DFT results

Pd<sub>13</sub>Cu<sub>3</sub> in Amm2 was studied in r²SCAN, where its lattice parameter a equals 7.679 Å, its lattice constant b equals 7.728 Å and its length of lattice vector c equals 7.739 Å.
Within r2SCAN+D3(BJ), P substituting for S (site 3 of 3) in TiPtS3Se in P3m1 (1 in 12) is found to have a lattice parameter a of 3.538 Å, a length of lattice vector c of 10.66 Å, an avg. dopant–NN distance (3 neighbors) of 2.460 Å and a lattice volume change on a per-atom basis of -3.059 %.
ScAu<sub>8</sub>Ga<sub>2</sub> in C2/m was studied in GGA-PBEsol, where its lattice parameter a equals 14.89 Å, its lattice constant b equals 3.879 Å, its length of lattice vector c equals 6.754 Å, its ρ equals 15.61 g cm⁻³, its avg. NN distance r<sub>NN</sub> equals 2.764 Å and its conventional-cell β equals 106.3 deg.
Within GGA-PBEsol, BaHfV2O8 in P-3m1 is found to have a lattice parameter a of 5.604 Å and a length of lattice vector c of 7.217 Å.
Fe<sub>2</sub>Co<sub>2</sub>Al<sub>7</sub> in C2/m was studied in GGA-PBEsol, where its lattice parameter a equals 6.104 Å, its lattice constant b equals 7.387 Å, its length of lattice vector c equals 6.438 Å, its ρ equals 4.898 g cm⁻³, its avg. NN distance r<sub>NN</sub> equals 2.391 Å and its conventional-cell β equals 102.2 deg.
Indium on the aluminum site (In<sub>Al</sub>) (site 1 of 2) in Ga<sub>3</sub>AlN<sub>3</sub>As in Cm (1 in 4) was studied in r²SCAN, where its lattice parameter a equals 22.87 Å, its lattice constant b equals 3.396 Å, its length of lattice vector c equals 5.846 Å, its avg. dopant–NN distance (4 neighbors) equals 2.178 Å and its lattice volume change on a per-atom basis equals 2.257 %.
Arsenic on the tellurium site (As<sub>Te</sub>) in K<sub>2</sub>Pd<sub>3</sub>Te<sub>4</sub> in Fmmm (1 in 16) was studied in r²SCAN, where its lattice parameter a equals 6.540 Å, its lattice constant b equals 11.76 Å, its length of lattice vector c equals 14.07 Å, its avg. dopant–NN distance (3 neighbors) equals 2.439 Å and its lattice volume change on a per-atom basis equals -1.758 %.
Within r²SCAN, Y substituting for La in LaPdZn in P31m (1 in 9) is found to have a lattice parameter a of 7.453 Å, a length of lattice vector c of 4.026 Å, an avg. dopant–NN distance (11 neighbors) of 3.140 Å and a lattice volume change on a per-atom basis of -1.187 %.